DFT results

(100)-oriented CdHg3ZnTe5 surface (Imm2), 4.5 Å slab by PET-OMAD-S+D3(BJ) (machine-learned potential) => surface energy per unit area 0.39 J m-2
(10-10)-oriented Ti2Al surface (P-62m), 17.3 Å slab by DFT-PBEsol => surface energy per unit area 1.90 J m-2
(110)-oriented Ru2AuAl3 surface (P4/mmm), 10.9 Å slab by DFT-PBEsol => surface energy per unit area 1.92 J m-2
(110)-oriented Rb2LiAlH6 surface (Fm-3m), 5.6 Å slab by TM (remark: doubtful: it includes the strain energy of another functional's geometry) => surface energy per unit area 0.45 J m-2
(100)-oriented MgAg2Cu surface (I-4m2), 3.9 Å slab by DFT-PBEsol => surface energy per unit area 1.15 J m-2
(100)-oriented Ru3CoAl4 surface (I4/mmm), 8.3 Å slab by DFT-PBEsol => surface energy per unit area 2.54 J m-2
(100)-oriented Nb2WTiO8 surface (Cmmm), 10.2 Å slab by DFT-PBEsol => surface energy per unit area 0.95 J m-2
(001)-oriented cubic calcium zirconium hexafluoride surface, 12.8 Å slab by DFT-PBEsol => surface energy per unit area 0.31 J m-2
(010)-oriented Ca2Zn3In surface (Cm), 9.1 Å slab by DFT-PBEsol => surface energy per unit area 0.99 J m-2
(110)-oriented Ru4PdSi5 surface (P4/mmm), 8.3 Å slab by r2SCAN+SOC (remark: doubtful: it includes the strain energy of another functional's geometry) => surface energy per unit area 1.38 J m-2
(110)-oriented Ba5Zn4Ga surface (P4/mmm), 11.3 Å slab by PET-MAD-S 1.6 (machine-learned potential) => surface energy per unit area 0.44 J m-2
CdZn4Te5 (I-4), (100) surface, 19.4 Å film by r2SCAN+D3(BJ)+SOC (remark: doubtful: it includes the strain energy of another functional's geometry) => surface energy per unit area 0.70 J m-2
TiMo4 (R-3m), (0001) surface, 13.6 Å film by r2SCAN+rVV10 => surface energy per unit area 3.31 J m-2
(110)-oriented TaMn4Al3 surface (P4/mmm), 4.2 Å slab by DFT-r2SCAN => surface energy per unit area 1.71 J m-2
(010)-oriented Pd3Cu2In surface (Cmmm), 6.2 Å slab by SevenNet-l3i5 (machine-learned potential) => surface energy per unit area 0.92 J m-2
(110)-oriented Au2GaSn2 surface (Cmc2_1), 8.1 Å slab by DFT-PBEsol => surface energy per unit area 0.58 J m-2